Relaxed structures from a DFT study of interstitial C near the interface of SiO2 on 4H-SiC(1-100)

They can include metastable forms and reference structures, such as a clean host or a free molecule. Learned potentials proposed many of the starting structures, and made any amorphous part.

A periodic cell (C161H8O138Si224, charge +1, net moment 1 μB), relaxed in HSE06:
531
Lattice="12.3112 10.0772 0 -12.3112 10.0772 0 -0.1149 0.7693 25.09" pbc="T T T"
Si -4.682 5.165 0.195
Si 4.533 5.278 0.184
C -4.542 7.071 0.208
C 7.769 7.072 0.207
C -7.699 7.192 0.172
C 4.613 7.192 0.164
H -9.267 10.027 0.187
H 3.041 10.028 0.188
Si -4.682 15.244 0.196
Si 4.533 15.356 0.187
Si 1.485 5.292 0.327
C 1.496 7.181 0.257
Si 1.485 15.371 0.329
C 1.496 17.261 0.254
Si -1.56 5.145 0.367
C -1.565 7.036 0.382
Si -1.558 15.222 0.366
C -1.565 17.114 0.377
Si 3.033 2.784 1.132
C -3.156 4.541 1.143
Si -9.248 7.761 1.143
Si -6.138 7.769 1.066
Si 3.063 7.761 1.141
Si 6.171 7.77 1.062
Si -6.208 12.768 1.15
Si 3.032 12.863 1.133
C -3.155 14.618 1.141
C -6.231 14.653 1.062
C 6.081 14.654 1.062
Si -0.013 2.648 1.17
Si -3.123 2.696 1.24
C -0.007 4.534 1.185
C 3.041 4.677 1.195
Si -3.092 7.755 1.212
Si -0.027 7.759 1.196
Si 9.219 7.757 1.208
C -9.261 9.63 1.211
C -0.071 9.637 1.212
C 3.049 9.629 1.212
C -6.135 9.653 1.176
C -3.112 9.652 1.198
C 6.173 9.654 1.175
C 9.196 9.653 1.196
Si -0.011 12.725 1.173
Si -3.12 12.774 1.241
Si 6.101 12.768 1.151
C -0.006 14.612 1.188
C 3.041 14.755 1.196
Si -0.026 17.837 1.193
C -0.072 19.715 1.209
C 1.534 2.086 2.037
Si -10.807 10.271 2.049
Si -7.711 10.279 2.031
Si 4.598 10.281 2.032
C -7.754 12.178 2.013
C 1.534 12.164 2.042
C 4.555 12.179 2.014
C -1.564 2.08 2.083
Si -4.639 10.266 2.103
Si -1.582 10.263 2.11
Si 1.505 10.271 2.054
Si 7.669 10.267 2.101
Si 10.727 10.263 2.106
C -4.672 12.162 2.08
C -1.562 12.157 2.086
C 7.637 12.163 2.08
Si -6.195 5.217 2.882
Si -3.128 5.212 2.924
Si 6.116 5.217 2.88
C -6.155 7.116 2.864
C 3.058 7.138 2.928
C 6.154 7.116 2.86
Si -3.127 15.289 2.923
C 3.06 17.215 2.93
Si -0.026 5.201 2.954
Si 3.05 5.251 2.955
C -3.099 7.107 2.961
C -0.023 7.101 2.954
Si -0.025 15.278 2.957
Si 3.052 15.328 2.956
C -3.099 17.185 2.957
C -0.022 17.178 2.952
Si -1.568 2.704 3.839
Si 1.515 2.707 3.815
C -4.663 4.594 3.811
C -1.582 4.591 3.823
C 1.513 4.596 3.843
C 4.592 4.6 3.811
Si -4.641 7.735 3.82
Si -1.56 7.732 3.845
Si 1.515 7.748 3.828
Si 7.668 7.736 3.814
Si -7.7 7.752 3.789
Si 4.608 7.753 3.785
C -10.808 9.635 3.827
C -7.709 9.64 3.812
C 1.503 9.635 3.832
C 4.599 9.641 3.813
Si -7.735 12.786 3.8
Si -4.653 12.784 3.835
Si -1.565 12.781 3.843
Si 1.517 12.784 3.822
Si 4.575 12.788 3.804
Si 7.655 12.784 3.836
C -4.662 14.671 3.808
C -1.582 14.668 3.826
C 1.518 14.673 3.845
C 4.592 14.678 3.812
Si -1.56 17.809 3.841
Si 1.518 17.824 3.827
C -4.636 9.623 3.858
C -1.571 9.62 3.866
C 7.672 9.624 3.855
C 10.738 9.62 3.861
Si -0.029 0.185 4.721
C -0.028 2.082 4.71
Si -9.26 10.26 4.696
Si -6.181 10.264 4.712
Si -3.103 10.259 4.742
Si -0.028 10.262 4.73
Si 3.051 10.263 4.702
Si 6.128 10.266 4.711
Si 9.206 10.26 4.737
C -9.265 12.156 4.694
C -6.193 12.158 4.695
C -3.107 12.157 4.726
C -0.027 12.158 4.719
C 3.048 12.158 4.705
C 6.115 12.158 4.697
C 9.203 12.157 4.723
Si -4.649 5.227 5.591
Si -1.576 5.226 5.598
Si 1.502 5.228 5.609
Si 4.593 5.229 5.582
C -7.707 7.124 5.577
C -4.638 7.118 5.599
C -1.564 7.116 5.618
C 1.509 7.122 5.611
C 4.6 7.125 5.573
C 7.67 7.118 5.591
Si -4.648 15.304 5.586
Si -1.574 15.303 5.602
Si 1.512 15.303 5.612
Si 4.594 15.304 5.586
C -1.564 17.192 5.614
C 1.515 17.197 5.609
Si -0.038 2.708 6.478
C -3.104 4.596 6.489
C -0.045 4.598 6.497
C 3.049 4.595 6.479
Si -6.172 7.745 6.476
Si -3.1 7.744 6.498
Si -0.032 7.744 6.506
Si 3.057 7.746 6.474
Si 6.135 7.747 6.467
C -9.263 9.629 6.476
C -6.174 9.633 6.485
C -3.095 9.632 6.513
C -0.031 9.631 6.507
C 3.047 9.633 6.481
C 6.132 9.634 6.483
C 9.213 9.632 6.507
Si -9.272 12.781 6.455
Si -6.181 12.782 6.456
Si -3.099 12.785 6.496
Si -0.035 12.783 6.489
Si 3.044 12.784 6.472
Si 6.126 12.782 6.461
Si 9.209 12.784 6.494
C -6.183 14.67 6.47
C -3.111 14.674 6.495
C -0.036 14.672 6.488
C 3.057 14.674 6.495
C 6.124 14.67 6.47
Si -3.103 17.82 6.489
Si -0.028 17.82 6.497
Si 3.062 17.817 6.479
C -0.031 19.708 6.495
C 1.495 2.078 7.345
Si -7.721 10.256 7.343
Si 4.589 10.265 7.35
C -7.725 12.151 7.306
C 4.589 12.158 7.328
C -1.56 2.09 7.398
Si -10.805 10.26 7.363
Si -4.635 10.267 7.375
Si -1.561 10.267 7.406
Si 1.506 10.264 7.377
Si 7.672 10.264 7.371
Si 10.751 10.268 7.392
C -4.642 12.164 7.361
C -1.564 12.165 7.409
C 1.497 12.157 7.36
C 7.665 12.157 7.357
Si 3.04 5.228 8.247
C -6.16 7.117 8.248
C 6.143 7.119 8.236
Si -6.18 15.308 8.232
Si 6.128 15.301 8.235
Si -3.1 5.229 8.268
Si -0.059 5.228 8.275
C -3.095 7.123 8.279
C -0.042 7.121 8.295
C 3.057 7.12 8.259
Si -3.105 15.308 8.276
Si -0.035 15.303 8.258
Si 3.06 15.298 8.278
C -3.103 17.199 8.268
C -0.035 17.195 8.279
C 3.066 17.193 8.268
Si -7.73 12.779 9.041
Si 1.479 2.696 9.105
C -4.65 4.594 9.101
C 1.485 4.587 9.13
C 4.593 4.59 9.116
Si -7.685 7.726 9.137
Si 1.513 7.747 9.145
Si 4.618 7.744 9.115
Si 7.671 7.746 9.143
C -10.812 9.626 9.143
C -7.714 9.612 9.112
C -4.624 9.638 9.149
C 4.595 9.622 9.117
C 7.68 9.63 9.145
Si -4.636 12.798 9.125
Si 1.487 12.775 9.126
Si 4.595 12.782 9.078
Si 7.665 12.783 9.123
C 1.495 14.664 9.141
Si 1.514 17.816 9.141
Si -1.562 2.713 9.186
C -1.582 4.607 9.224
Si -4.63 7.749 9.155
Si -1.58 7.753 9.2
C -1.559 9.644 9.193
C 1.499 9.632 9.16
C 10.758 9.638 9.17
Si -1.562 12.795 9.197
C -4.662 14.685 9.155
C -1.56 14.684 9.174
C 4.614 14.671 9.167
Si -1.578 17.827 9.169
C -9.263 12.114 9.881
C -6.21 12.143 9.912
C 3.053 12.125 9.911
Si -9.254 10.216 9.985
Si 3.06 10.232 10.005
Si -6.182 10.255 9.974
Si 6.128 10.266 9.988
Si 9.218 10.264 10.044
C 6.11 12.147 9.958
C 9.197 12.149 10.024
C -0.011 2.096 10.102
Si -3.098 10.291 10.064
Si -0.024 10.271 10.094
C -3.125 12.179 10.066
C -0.016 12.175 10.113
Si -0.022 20.345 10.073
Si -4.655 5.232 10.846
Si 1.465 5.235 10.886
Si 4.595 5.237 10.874
C -7.638 7.113 10.927
C -4.622 7.135 10.941
C 1.523 7.124 10.924
C 4.656 7.121 10.893
C 7.665 7.141 10.932
Si -4.667 15.334 10.943
Si 1.489 15.309 10.904
C 1.518 17.198 10.918
Si -1.593 5.26 11.036
C -1.596 7.158 11.022
Si -1.557 15.337 10.965
Si 4.656 15.294 10.976
C -1.597 17.226 10.971
Si -6.26 12.732 11.626
Si -9.288 12.761 11.563
Si 3.036 12.779 11.605
C -3.119 14.64 11.649
C 3.027 4.57 11.681
Si 3.115 7.708 11.746
C -6.166 9.682 11.748
Si 6.071 12.748 11.711
C 3.038 14.666 11.734
C -3.187 4.559 11.792
Si -6.127 7.802 11.829
Si -0.014 7.759 11.825
Si 6.162 7.813 11.812
C -9.245 9.556 11.769
C 3.073 9.572 11.794
C 6.133 9.679 11.756
C 9.225 9.672 11.839
Si 9.21 12.756 11.792
C -6.221 14.639 11.815
Si -0.03 17.835 11.791
Si 3.108 17.76 11.757
Si -0.015 2.746 11.913
C -0.025 4.642 11.931
Si -3.142 7.837 11.887
C -0.019 9.626 11.899
C -3.105 9.727 11.858
Si -3.121 12.815 11.869
Si -0.016 12.833 11.921
C 6.215 14.622 11.854
C -0.04 14.727 11.911
Si -3.138 17.87 11.856
C -0.016 19.7 11.872
C -7.798 12.126 12.528
C 1.621 2.045 12.631
Si -7.724 10.238 12.607
Si 4.591 10.286 12.649
C 1.612 12.136 12.649
C 4.514 12.172 12.589
C 7.606 12.185 12.639
C -1.57 2.078 12.708
Si -10.742 10.209 12.673
Si 1.57 10.233 12.694
Si 7.654 10.312 12.667
Si -4.687 10.368 12.688
C -1.58 12.179 12.74
C -4.783 12.272 12.659
Si -1.552 10.304 12.806
Si 10.764 10.281 12.783
O -3.612 4.94 13.142
O 3.343 6.902 13.195
O 3.273 17.003 13.216
Si 3.049 5.322 13.343
O 0.035 7.073 13.319
O -0.084 17.182 13.292
O 6.352 7.478 13.439
Si 2.981 15.413 13.437
O -5.927 7.52 13.461
O -3.344 7.585 13.516
Si 7.158 14.518 13.517
O -3.381 17.499 13.467
Si 0.175 5.478 13.62
Si -6.159 14.417 13.629
Si 0.074 15.588 13.598
H -1.637 2.464 13.733
H -1.595 12.553 13.772
O -5.218 13.059 13.823
O 2.151 2.524 13.92
O 2.118 12.614 13.927
O 7.319 12.906 13.872
H -7.691 9.836 14.03
O 4.285 4.335 14.079
H 4.636 9.831 14.053
Si -8.532 12.727 14.064
Si 3.757 12.862 14.121
O 1.69 5.175 14.178
O -10.567 9.729 14.209
O -4.728 9.743 14.192
O 1.738 9.749 14.23
O 7.638 9.659 14.162
O 1.553 15.33 14.174
Si 7.649 8.033 14.312
Si -4.659 8.112 14.343
O 3.995 14.487 14.312
O -1.495 9.837 14.376
O 10.821 9.815 14.353
O -5.673 5.123 14.848
O -0.821 5.07 14.813
O -0.935 15.182 14.793
O -5.772 15.264 14.903
O -8.065 12.216 15.477
O 4.179 12.177 15.494
O 2.812 7.787 15.736
Si 1.762 9.035 15.675
O 2.803 17.832 15.74
Si 1.77 19.085 15.655
O -4.642 7.842 15.935
O 7.663 7.783 15.911
Si -1.116 9.432 15.905
O 0.246 18.61 15.943
Si -1.122 19.485 15.883
O 0.242 8.537 15.954
O -3.847 11.988 16.306
O -1.273 3.085 16.444
Si -0.96 4.67 16.374
O -7.225 6.431 16.448
C -4.953 11.818 16.4
O -1.225 13.187 16.438
Si -0.946 14.773 16.364
Si 6.11 15.253 16.371
O 5.075 6.488 16.547
Si -6.224 15.317 16.472
O -2.346 8.709 16.629
O -2.352 18.739 16.583
O -10.02 10.116 16.729
Si -8.314 7.543 16.831
O 2.267 10.119 16.779
O -0.754 10.713 16.797
O 11.51 10.689 16.791
Si 3.966 7.603 16.87
Si -8.128 12.944 16.933
Si 4.192 12.949 16.918
O 5.49 13.879 16.947
O 2.911 3.853 17.036
O -6.888 13.95 17.013
O -2.195 5.431 17.051
O -7.684 9.046 17.084
O 4.613 9.089 17.127
O 2.964 13.981 17.094
O 0.472 15.04 17.132
O -2.165 15.516 17.1
O 0.438 4.927 17.181
O -4.887 5.285 17.249
Si 8.512 8.34 17.225
Si -3.788 8.344 17.261
O -4.858 15.329 17.253
Si -0.616 2.024 17.473
Si -0.578 12.129 17.474
O 0.932 2.413 17.726
Si -8.724 10.158 17.714
O 0.963 12.533 17.734
Si 3.569 10.202 17.754
Si 1.548 14.04 17.847
Si 1.523 3.915 17.852
O -8.153 11.668 17.918
O 4.157 11.698 17.947
Si -3.507 5.517 17.997
O -4.538 9.595 18.016
O 7.788 9.622 17.953
Si -3.486 15.602 18.022
O 3.202 7.181 18.233
O 3.271 17.202 18.219
O -3.602 7.121 18.338
O -3.628 17.209 18.328
O -1.284 2.136 18.927
O -1.26 12.229 18.925
O -3.427 4.348 19.13
O -9.123 9.611 19.182
O 3.185 9.652 19.229
O -3.427 14.435 19.157
O 1.849 4.311 19.378
O 1.821 14.447 19.381
Si -4.291 10.192 19.541
Si 8.018 10.197 19.494
Si -8.973 8.034 19.561
Si 3.324 8.07 19.586
O 9.586 9.783 19.63
O -2.718 9.795 19.652
O -4.423 11.859 19.801
O 7.89 11.858 19.775
O 4.811 7.794 20.139
O -7.498 7.8 20.158
Si -3.752 13.325 20.33
Si 8.553 13.324 20.309
O -0.607 8.174 20.373
O -0.614 18.252 20.364
Si -1.034 2.171 20.528
O 2.09 7.657 20.507
O -5.298 9.318 20.514
O 7.009 9.312 20.46
Si -1.019 12.252 20.528
O 2.082 17.712 20.463
Si -1.628 9.388 20.77
Si -1.642 19.461 20.757
Si 1.222 4.341 20.873
Si 1.215 14.436 20.879
O 0.196 3.099 20.995
O 0.424 5.749 21.04
O -0.767 10.738 21.049
O 11.527 10.734 21.048
O 0.206 13.181 21.004
O -2.409 2.802 21.089
Si 0.62 7.358 21.09
Si -6.21 8.069 21.091
Si 6.102 8.075 21.068
O -2.398 12.876 21.094
O 0.402 15.833 21.067
Si 0.618 17.44 21.079
O 6.917 6.679 21.248
O -5.392 6.675 21.253
O -4.527 14.266 21.439
O 7.784 14.267 21.422
O 2.437 4.143 21.957
O -2.618 8.985 21.971
O 9.68 8.983 21.961
O 2.437 14.234 21.956
Si -4.515 5.649 22.167
Si -4.519 15.732 22.169
O -3.081 6.437 22.352
O -3.084 16.514 22.354
O -6.832 8.336 22.549
O 5.478 8.358 22.524
O 0.622 7.888 22.603
O 0.635 17.985 22.585
Si -2.937 7.893 23.084
O -9.373 8.983 23.143
O 2.934 8.975 23.14
Si -2.939 17.973 23.081
Si 2.745 4.508 23.505
Si 2.744 14.591 23.505
Si -7.836 8.933 23.636
Si 4.474 8.935 23.626
O -4.989 5.465 23.72
Si 1.406 8.791 23.667
O -11.546 10.306 23.705
O 0.763 10.299 23.706
O -4.997 15.55 23.721
Si 1.41 18.876 23.664
O 4.093 5.419 23.767
O -7.334 10.493 23.757
O 4.971 10.495 23.757
O 4.093 15.5 23.769
O 1.461 5.42 23.921
O -4.308 8.238 23.926
O 8.001 8.24 23.924
O -1.815 10.947 23.916
O 10.493 10.948 23.914
O -4.657 10.978 23.883
O 7.649 10.979 23.881
O 1.46 15.501 23.922
H -1.627 5.5 24.046
H -1.623 15.576 24.045
O -1.667 8.112 24.069
O -1.666 18.191 24.063
Si -0.33 1.038 24.583
O 2.862 3.263 24.578
Si -0.327 11.113 24.586
Si -6.131 11.194 24.573
Si 6.175 11.196 24.572
Si -3.237 11.285 24.624
Si 9.071 11.286 24.621
O 2.86 13.345 24.579
O -0.094 2.654 24.783
O -0.09 12.729 24.787
O -6.345 12.801 24.764
O 5.962 12.802 24.765
O -3.226 12.904 24.833
O 9.082 12.905 24.832
